First-principles data

When random substitution of silicon by cobalt in orthorhombic Co2Si (Pnma, orthorhombic) (3.1 per 100 lattice sites, or 9% of the Si sites, begun with parallel moments) is calculated with GGA-PBEsol, the root-mean-square displacement of the atoms from their lattice sites is 0.03 Å and the largest principal strain against the perfect crystal at equal volume (in any cell, uncertain by up to 2 points) is 0.2 %.
When randomly placed Cu atoms on Ru sites in Ru (P63/mmc) (6.2 per 100 lattice sites) is calculated with GGA-PBEsol, the root-mean-square displacement of the atoms from their lattice sites is 0.02 Å and the largest principal strain against the perfect crystal at equal volume (in any cell, uncertain by up to 2 points) is 0.3 %.
We ran GGA-PBEsol on random substitution of scandium by tantalum in cubic Al3Sc (Pm-3m, cubic) (5.8 per 100 lattice sites, or 23% of the Sc sites) and found that its root-mean-square displacement of the atoms from their lattice sites is 0.03 Å and its largest principal strain against the perfect crystal at equal volume (in any cell, uncertain by up to 2 points) is 0.1 %.